LuNbO4(010) [C2/c] with a MnIr(110) [P4/mmm] overlayer; r²SCAN+rVV10 (remark: this method failed a lab check: work of separation); work of separation 1.62 J/m²
ZrSe2 on HfNBr; r²SCAN+rVV10 with HSE06 band edges (remark: this method failed a lab check: barrier for holes); hole barrier from the lower sheet into the upper -0.999 eV
ZnO(11-20) [P63mc] with a HfSe3(001) [P21/m] overlayer; r²SCAN+rVV10; work of separation 0.415 J/m²; shortest distance across 2.84 Å; interface dipole -0.737 eV
baddeleyite-type HfO2(−111) covered by Ir(111); r²SCAN+rVV10 with HSE06 band edges; electron barrier 2.59 eV
BN(0001) [P63/mmc]/Ga2O3(0001) [R-3c] interface; r²SCAN+rVV10 with HSE06 band edges; valence offset (film less substrate) -0.0412 eV; conduction offset (film less substrate) 0.841 eV
SrAl4O7(100) [C2/c] with a Ti2N(210) [P42/mnm] overlayer; r²SCAN+rVV10; shortest distance across 2.02 Å; interface dipole 3.00 eV
Fm-3m NaCl(100) on I23 Bi12SiO20(110); r²SCAN+rVV10 with HSE06 band edges; valence offset (film less substrate) -0.909 eV; conduction offset (film less substrate) 2.41 eV
AgScSe2(0001) [P-3m1]/GaAs(111)A [F-43m] interface, fit 2; r²SCAN+rVV10 with HSE06 band edges; valence offset (film less substrate) -0.629 eV; conduction offset (film less substrate) -0.584 eV